DFT results

LDA run on Ni3WMo2P3 (Amm2) (remark: doubtful: it includes the strain energy of another functional's geometry) finished: excess enthalpy over a mechanical mixture of P-62m WNiP and P-62m MoNiP = -2.139 meV per atom